Computed values

crystal; symmetry; experimental value; method; result
monoclinic FeBSe3; Cc, monoclinic; -; r²SCAN+rVV10; "density 5.23 g/cm³; energy above competing phases 100 meV/atom; cohesive energy 4.07 eV/atom"
monoclinic Mo2SiO6; P2_1, monoclinic; -; r2SCAN meta-GGA; "density 5.04 g/cm³; energy above competing phases 44 meV/atom; cohesive energy 6.03 eV/atom; states at Fermi level 0.11 per eV per atom"
orthorhombic magnesium gallium tin oxide MgGa2SnO6; Pna2_1, orthorhombic; -; r2SCAN meta-GGA; "density 5.76 g/cm³; cohesive energy 4.96 eV/atom"
OsSe6; P-3; -; r²SCAN+rVV10; "density 6.69 g/cm³; energy above competing phases 136 meV/atom; cohesive energy 3.53 eV/atom; states at Fermi level 0.14 per eV per atom"
SrY2S2F4; I4/mmm; -; r2SCAN meta-GGA; "density 4.64 g/cm³; energy above competing phases 55 meV/atom; cohesive energy 5.78 eV/atom"
rhombohedral tungsten rhenium carbide W2Re10C7; R-3m, rhombohedral; -; r2SCAN meta-GGA; "density 17.94 g/cm³; energy above competing phases 29 meV/atom; cohesive energy 7.69 eV/atom; states at Fermi level 0.21 per eV per atom"
tetragonal Ni2Pd2Au intermetallic; P4/mmm, tetragonal; -; r2SCAN meta-GGA; "density 12.72 g/cm³; energy above competing phases 44 meV/atom; cohesive energy 4.19 eV/atom; states at Fermi level 0.70 per eV per atom"
monoclinic VBSeS3; C2/m, monoclinic; -; r²SCAN+rVV10; "density 3.55 g/cm³; energy above competing phases 39 meV/atom; cohesive energy 4.55 eV/atom; states at Fermi level 0.24 per eV per atom"
hexagonal SbB2O3(CO3); P6_3/mmc, hexagonal; -; r²SCAN+rVV10; "density 3.24 g/cm³; energy above competing phases 312 meV/atom; cohesive energy 5.69 eV/atom"
Cu2MoTe5; P1; -; r²SCAN+rVV10; "density 6.64 g/cm³; energy above competing phases 47 meV/atom; cohesive energy 3.45 eV/atom; states at Fermi level 0.22 per eV per atom"
monoclinic yttrium titanium oxide Y3TiO6; C2/m, monoclinic; -; r²SCAN+U; "density 5.28 g/cm³; energy above competing phases 37 meV/atom"
orthorhombic BaCu2S2; -; -; r²SCAN+rVV10; "density 5.76 g/cm³; energy above competing phases -9 meV/atom; cohesive energy 4.47 eV/atom"
triclinic zinc palladium scandium fluoride ZnPdScF7; P1, triclinic; -; r2SCAN meta-GGA; "density 4.12 g/cm³; energy above competing phases 92 meV/atom; cohesive energy 4.39 eV/atom"
BiCu3Fe4O12; R-3; -; r2SCAN meta-GGA; "density 6.86 g/cm³; energy above competing phases 16 meV/atom; cohesive energy 4.57 eV/atom"
V2CuSn; I4/mcm; -; r2SCAN meta-GGA; "density 7.42 g/cm³; energy above competing phases 131 meV/atom; cohesive energy 4.12 eV/atom; states at Fermi level 0.78 per eV per atom"
CoGaSe3; P21; -; r²SCAN+rVV10; "density 5.44 g/cm³; energy above competing phases 90 meV/atom; cohesive energy 3.66 eV/atom"
Ti4Cr2SiC5; P63/mmc; -; r2SCAN meta-GGA; "density 5.04 g/cm³; energy above competing phases 10 meV/atom; cohesive energy 6.40 eV/atom; states at Fermi level 0.28 per eV per atom"
rhombohedral gallium molybdenum oxide GaMo3O6; R-3, rhombohedral; -; r2SCAN meta-GGA; "density 6.32 g/cm³; energy above competing phases 60 meV/atom; cohesive energy 5.57 eV/atom; states at Fermi level 0.13 per eV per atom"
orthorhombic CoInSn2 intermetallic; Imma, orthorhombic; -; r2SCAN meta-GGA; "density 7.92 g/cm³; energy above competing phases 81 meV/atom; cohesive energy 3.33 eV/atom; states at Fermi level 0.33 per eV per atom"
tetragonal barium zirconium oxide BaZrO2; I4/mmm, tetragonal; -; r2SCAN meta-GGA; "density 5.51 g/cm³; energy above competing phases 151 meV/atom; cohesive energy 6.20 eV/atom; states at Fermi level 0.27 per eV per atom"
ScCo; Pm-3m; -; r2SCAN meta-GGA; "density 5.58 g/cm³; cohesive energy 4.67 eV/atom; states at Fermi level 0.285 per eV per atom"
rhombohedral yttrium chromium molybdenum oxide YCr2Mo5O12; R3, rhombohedral; -; r²SCAN+U; "density 6.15 g/cm³; energy above competing phases 48 meV/atom"
monoclinic Ta3Ni2Ga intermetallic; C2/m, monoclinic; -; r2SCAN meta-GGA; "density 13.66 g/cm³; cohesive energy 6.20 eV/atom; states at Fermi level 0.78 per eV per atom"
triclinic Mn3SiSe5; P-1, triclinic; -; r²SCAN+rVV10; "density 5.03 g/cm³; energy above competing phases 27 meV/atom; cohesive energy 3.95 eV/atom"
orthorhombic nickel iron fluoride Ni2FeF7; C222_1, orthorhombic; -; r²SCAN+U; "density 4.50 g/cm³; energy above competing phases 31 meV/atom"
cubic perovskite SrCoO3; -; density = 5.605 g/cm³ (perovskite, from unit-cell volume); r2SCAN meta-GGA; "density 5.88 g/cm³; energy above competing phases 95 meV/atom; cohesive energy 4.95 eV/atom; states at Fermi level 0.52 per eV per atom"
monoclinic scandium gallium oxide Sc2GaO4; Pc, monoclinic; -; r2SCAN meta-GGA; "density 4.19 g/cm³; energy above competing phases 61 meV/atom; cohesive energy 6.38 eV/atom"
monoclinic Ti2Mo3Al5 intermetallic; C2/m, monoclinic; -; r2SCAN meta-GGA; "density 5.62 g/cm³; energy above competing phases 54 meV/atom; cohesive energy 4.75 eV/atom; states at Fermi level 0.47 per eV per atom"
cubic GeTeSe; F-43m, cubic; GeTeSe (α): density = 5.6 g/cm³; r²SCAN+rVV10; "density 6.11 g/cm³; energy above competing phases 141 meV/atom; cohesive energy 3.12 eV/atom; states at Fermi level 0.55 per eV per atom"
triclinic Na15Sn4ReO18F2; P-1, triclinic; -; r²SCAN+rVV10; "density 4.64 g/cm³; energy above competing phases 36 meV/atom; cohesive energy 4.33 eV/atom"
orthorhombic francium copper gallium telluride Fr4CuGaTe4; I222, orthorhombic; -; r²SCAN+rVV10; "density 5.91 g/cm³; energy above competing phases 25 meV/atom"
orthorhombic strontium cobalt oxide Sr3Co2O6; Cmce, orthorhombic; -; r²SCAN+U; "density 5.25 g/cm³; energy above competing phases -5 meV/atom"